Ti2NbPt3 (001) (Imma, No. 74), slab thickness = 5.9 Å | DFT (r2SCAN) | avg. NN distance rNN 2.756 Å | vertical distance between the film's topmost and bottommost nuclei 4.075 Å | shortest interatomic distance d_min 2.728 Å
SrBiO3, (11-20)-oriented film, ca. 12 Å thick, in the ordered crystal's own setting, outermost O sites occupied by Se | DFT (PBEsol) | avg. NN distance rNN 2.238 Å | thickness d from the bottommost to the topmost atom 12.73 Å | dNN between a substituted site and the rest of the film 2.551 Å
In2AlP3 (010) (Cm, No. 8), slab thickness = 12.2 Å | hybrid DFT (HSE06) | avg. NN distance rNN 2.421 Å | vertical distance between the film's topmost and bottommost nuclei 10.78 Å | shortest interatomic distance d_min 2.334 Å
Ti5Au2Al (100) (I4/mmm, No. 139), slab thickness = 4.0 Å | DFT (r2SCAN) | avg. NN distance rNN 2.713 Å | vertical distance between the film's topmost and bottommost nuclei 1.899 Å | shortest interatomic distance d_min 2.673 Å
ZrNbSb (001) (I4/mmm, No. 139), slab thickness = 7.4 Å | DFT (r2SCAN) | avg. NN distance rNN 2.912 Å | vertical distance between the film's topmost and bottommost nuclei 4.428 Å | shortest interatomic distance d_min 2.911 Å
LiAlSi2O6 (001) (C2/c, No. 15), slab thickness = 9.8 Å | hybrid DFT (HSE06) | avg. NN distance rNN 1.650 Å | vertical distance between the film's topmost and bottommost nuclei 9.324 Å | shortest interatomic distance d_min 1.552 Å
Mo2Pd3, (001)-oriented film, around 10 Å thick, {100} surface in the parent cubic setting, substitutional Ag on the outermost Pd sites | DFT (PBEsol) | avg. NN distance rNN 2.717 Å | thickness d from the bottommost to the topmost atom 8.290 Å | dNN between a substituted site and the rest of the film 2.860 Å
MoPt4 (100) (I4/m, No. 87), slab thickness = 12.4 Å | DFT (r2SCAN) | avg. NN distance rNN 2.681 Å | vertical distance between the film's topmost and bottommost nuclei 11.57 Å | shortest interatomic distance d_min 2.633 Å
manganese (0001) (P63/mmc, No. 194), slab thickness = 9.9 Å | DFT (PBEsol) | avg. NN distance rNN 2.373 Å | vertical distance between the film's topmost and bottommost nuclei 7.789 Å | shortest interatomic distance d_min 2.353 Å
Pd3Te2 (Ibam), (010) surface, 21.9 Å film | DFT (r2SCAN) | avg. NN distance rNN 2.655 Å | vertical distance between the film's topmost and bottommost nuclei 19.75 Å | shortest interatomic distance d_min 2.577 Å
MgPt5Al2 (100) (I4/mmm, No. 139), slab thickness = 10.0 Å | DFT (r2SCAN) | avg. NN distance rNN 2.571 Å | vertical distance between the film's topmost and bottommost nuclei 8.477 Å | shortest interatomic distance d_min 2.446 Å
Mg3Pd3Ga2 (Cmcm), (001) surface, 6.5 Å film | DFT (r2SCAN) | avg. NN distance rNN 2.563 Å | vertical distance between the film's topmost and bottommost nuclei 4.792 Å | shortest interatomic distance d_min 2.497 Å
SrAgBi (P63mc), (11-20) surface, 4.9 Å film | DFT (PBEsol) | avg. NN distance rNN 2.907 Å | vertical distance between the film's topmost and bottommost nuclei 2.625 Å | shortest interatomic distance d_min 2.887 Å
LaZnPS (11-20) (R-3m, No. 166), slab thickness = 4.3 Å | hybrid DFT (HSE06) | avg. NN distance rNN 2.495 Å | vertical distance between the film's topmost and bottommost nuclei 2.841 Å | shortest interatomic distance d_min 2.310 Å
La5Ir2 (001) (C2/c, No. 15), slab thickness = 3.6 Å | DFT (r2SCAN) | avg. NN distance rNN 2.705 Å | vertical distance between the film's topmost and bottommost nuclei 3.473 Å | shortest interatomic distance d_min 2.641 Å
Pt4Pd4Zn (110) (I4/mmm, No. 139), slab thickness = 11.6 Å | DFT (r2SCAN) | avg. NN distance rNN 2.685 Å | vertical distance between the film's topmost and bottommost nuclei 9.654 Å | shortest interatomic distance d_min 2.658 Å